Simulation summary

* monoclinic CSi5Sn2(010) slab (Cm), 3.9 Å thin film: r2SCAN E_surf 0.90 J/m²
* tetragonal Nb6RhW(100) slab (I4/mmm), 11.4 Å thin film: PET-OMAD-S (machine-learned potential) E_surf 2.31 J/m²
* tetragonal Ag2KPSe4(100) slab (I-42m), 10.3 Å thin film: r2SCAN E_surf 0.18 J/m²
* orthorhombic GeNi5(010) slab (Cmmm), 5.2 Å thin film: PBEsol+SOC E_surf 2.66 J/m²
* orthorhombic PtRu6Ta5(001) slab (Immm), 6.3 Å thin film: r2SCAN E_surf 2.95 J/m²
* monoclinic S2SnSr(010) slab (Cm), 11.7 Å thin film: MACE-MPA-0 (machine-learned potential) E_surf 0.18 J/m²
* CsThS2F (P21/m), (100) surface, 7.9 Å film: PBEsol E_surf 0.46 J/m²
* FrAuSe (Cmcm), (100) surface, 7.3 Å film: r²SCAN+D4 E_surf 0.21 J/m²
* Cr2Pt6B (Fm-3m), (111) surface, 18.4 Å film: r2SCAN E_surf 1.76 J/m²
* orthorhombic Ga3Ge2PtSc2Y(010) slab (Amm2), 11.9 Å thin film: r²SCAN+SOC (remark: doubtful: it includes the strain energy of another functional's geometry) E_surf 0.87 J/m²
* tetragonal LaMg2Pt2(100) slab (I4/mmm), 10.2 Å thin film: HSE06 (remark: doubtful: it includes the strain energy of another functional's geometry) E_surf 1.07 J/m²
* Na4AgCl5 (R-3m), (11-20) surface, 5.9 Å film: HSE06 (remark: doubtful: it includes the strain energy of another functional's geometry) E_surf 0.32 J/m²
* TaCo2Al (Fm-3m), (110) surface, 4.2 Å film: PBEsol+SOC (remark: doubtful: it includes the strain energy of another functional's geometry) E_surf 2.39 J/m²
* trigonal Al4Fe3Mn2(10-10) slab (P-3m1), 7.1 Å thin film: r2SCAN (remark: doubtful: it includes the strain energy of another functional's geometry) E_surf 1.90 J/m²
* tetragonal La4Sn3Y(101) slab (I4/mcm), 11.1 Å thin film: PBEsol E_surf 0.97 J/m²
* cubic CoGeNiZn(110) slab (F-43m), 8.1 Å thin film: r²SCAN+rVV10 E_surf 1.60 J/m²